Computed values

[HISS] N substituting for O, with F added, near the a-Al2O3/a-InGaZnO4 interface, in the amorphous InGaZnO4, 2.5 Å away from interface 1 (remark: one site in one model; one charge is only metastable; the glass itself may hold the carrier; includes a wider rearrangement of the stack; the same calculation in HSE06 missed its lab check): ε(+1/0) − E_VBM, a-InGaZnO4 = 3.58 eV
[r2SCAN+rVV10] hydrogenated amorphous silicon carbonitride (SiCN:H) with 39% H (modelled as Si36N22C28H54), reaction Si-H + H2 → Si-H + H2 of one molecule with one Si-H bond, at one 1.5 Å bond picked as typical, with the attacked Si bonded to 1 H, 1 N and 2 C, and the leaving H to 1 Si, with the molecule beside it, before it reacts (remark: the glass is a bond-switching model): leaving-group distance d(Si–H_lg) at the attacked Si = 1.50 Å, distance from the molecule-derived attacking H to the attacked Si site = 3.93 Å, H···H distance (attacking atom of the molecule to transferred atom) = 0.75 Å, interatomic distance from the departing H to the transferring H = 2.63 Å
[DLPNO-CCSD(T)/CBS//B3LYP-D4 plus ωB97M-V/SMD solvation] silicon–fluorine bond cleavage in Si(OH)3-F by NH3 under aqueous conditions, 1 M etchant, 3 more waters treated explicitly, associative channel (remark: this method missed its lab check): Gibbs free energy barrier at 25 °C (largest rise from the reactants or any preceding minimum) = 82.2 kJ/mol, log10 k (Eyring, per bond, k in s⁻¹, 25 °C, 1 M etchant) = -1.6
[r2SCAN ΔSCF on r2SCAN+rVV10 geometries] Ir(111), with a quarter layer of O in fcc hollows (2×2), Cl atom (in Cl3Si; bonded to Si, and to Ir of the surface) of reacted SiCl4 (split into Cl3Si (on Ir and O) and Cl (on Ir)), coverage 0.98 per nm² (remark: not checked against measurements; other products may be lower): Cl 2p3/2 BE shift (after adding the work function of the surface without adsorbates, reference: Cl attached to Si in SiCl4 vapor) = -1.65 eV, Cl 2p3/2 CLS in the initial-state approximation, relative to Cl bonded to Si in gas-phase SiCl4, after addition of the adsorbate-free slab's work function = 1.05 eV, final-state contribution to the Cl 2p3/2 core-level shift relative to Cl bonded to Si in gas-phase SiCl4, with the work function of the adsorbate-free surface added = -2.70 eV
[scalar-relativistic ωB97M-V] free pair of neutral hydrogen and indium atoms, lowest-lying state found, measured from the free-atom dissociation limit (remark: not checked against measurements): pair potential V(r) at r = 0.25 Å = 647.3 eV, pair potential V(r) at r = 0.3 Å = 440.1 eV, pair potential V(r) at r = 0.35 Å = 305.5 eV, pair potential V(r) at r = 0.4 Å = 215.7 eV, pair potential V(r) at r = 0.45 Å = 155.1 eV, pair potential V(r) at r = 0.5 Å = 113.7 eV
[ωB97M-V//ωB97X-D3(BJ)] gas-phase ion-pair formation e⁻ + MoCp(NH2)2 → MoCp(NH2)⁺ + NH2⁻ + e⁻ (remark: not checked against measurements; a ground state's spin is unsure): 0 K thermochemical limit for the reaction = 8.52 eV
[transition-state theory on ωB97M-V//r2SCAN+rVV10] Si0.5Ge0.5(100)-(2×1), with one Cl on each dimer atom, reaction Cl* + SiH3Me → H* + SiH2MeCl (SiH3Me = methylsilane), 1.22 nm² cell, gas at 10 Pa (remark: r2SCAN+rVV10 missed its lab check on sticking probabilities; one random arrangement of the alloy): Arrhenius activation energy for reaction from the adsorbed state (250 °C) = 1.20 eV, log10 of the forward rate constant from the adsorbed state (s⁻¹) at 250 °C = -0.5, log10 kr (reverse reaction, kr in s⁻¹) at 250 °C = -2.4, base-10 logarithm of the reactive sticking coefficient, 250 °C = -13.9
[rev-vdW-DF2] the reaction CH3NCHO* → CH3NCO* + H* on Cu(111) (remark: this method missed its lab check): energy barrier for the surface reaction from the adsorbed initial state = 1.33 eV
[r²SCAN] Σ27 (552)[1-10] symmetric tilt grain boundary in CsCl-type RuAl: maximum interstitial hole radius (hole center to nearest nucleus) = 2.10 Å
[r2SCAN+rVV10] amorphous SiO2 with 4.1 OH/nm², reaction O-H* + (O)2Si(OEt)2* → (O)3Si(OEt)* + EtOH (later ligand exchange; following O-H* + Si(OEt)4 → O-Si(OEt)3* + EtOH and then O-H* + O-Si(OEt)3* → (O)2Si(OEt)2* + EtOH; the grafted Si is bonded to two O of the surface), 1.45 nm² slab cell (remark: not checked against measurements; may be largely strain; one patch of a glass that a learned potential made): ΔE_rxn (separated products) = 1.75 eV, reaction energy to the adsorbed products, before desorption = 0.94 eV, E_des of the gaseous product = 0.81 eV
[r2SCAN + harmonic transition-state theory] V_O near the a-Y2O3/a-SiO2 interface, 1.3 Å into the amorphous Y2O3 from interface 1, total charge +1, reaction: H in the O vacancy → the vacancy + H on a nearby anion (remark: one path at one site in one model; only H's modes are counted, with one too many at the saddle; no tunnelling; not checked against measurements): forward H/D kinetic isotope effect at 125 °C = 0.8, forward H/D kinetic isotope effect at 400 °C = 0.9
[DD-PBE0 on HSE06 geometries] ZnO, nearest-neighbor Mg_Zn–V_Zn pair, charge 0, spin 1, about C1 symmetry, nucleus: Zn with 4 O at 1.93 to 2.01 Å, 2.01 Å from the atom with the most spin (remark: the isotropic part lacks core polarization): isotropic hyperfine coupling constant of ⁶⁷Zn = -9.13 MHz, axial hyperfine parameter b(⁶⁷Zn) (where A∥ = a + 2b) = 1.15 MHz
[ωB97M-V//ωB97X-D3(BJ)] gaseous TiFCl, name: chlorofluorotitanium (remark: not checked against measurements; a ground state's spin is unsure): adiabatic electron affinity = 1.23 eV, anion vertical detachment energy = 1.30 eV
[r²SCAN] amorphous InGaZnO4 of low density (5.53 g/cm³), O atom (bonded to 2 Ga and 1 Zn; 3.17 Å from the defect) (the higher in coupling of 2 such) at an O vacancy (charge +2; the missing O was bonded to 1 In and 2 Ga; nearest metals In at 2.3 Å, Ga at 2.5 Å, Zn at 2.9 Å, Ga at 3.1 Å and Ga at 3.5 Å) (remark: such values missed their lab check; a learned potential made the glass): ¹⁷O C_Q = 5.61 MHz, electric-field-gradient (EFG) asymmetry η = 0.60
[optB88-vdW//rev-vdW-DF2] reaction Ru(Cp)* + O* → Ru* + cyclo[CH(O)CHCHCHCH]* on Ru(0001) (remark: the same calculation in rev-vdW-DF2 missed its lab check; the saddle is only one stage's, and another may be higher; DFT didn't follow the whole path): barrier height from the separately adsorbed reactants = 2.49 eV
[transition-state theory on optB88-vdW//r2SCAN+rVV10] clean Mo(110), HfCl4 adsorbed on a full inhibitor layer of butanethiol (bound by BuSH → C4H9S* + ½ H2; 5.9 per nm²), less one molecule per cell,, lateral cell area: 1.54 nm² (remark: not checked against measurements; it binds more strongly between the inhibitors; rates may be too high at low temperature; the adsorbed precursor has a lower state, perhaps behind a barrier; with estimated vibrations): log10[k_des,mol (s⁻¹)] at 150 °C = 10.6, log10[k_des,mol (s⁻¹)] at 250 °C = 11.8, log10[k_des,mol (s⁻¹)] at 350 °C = 12.5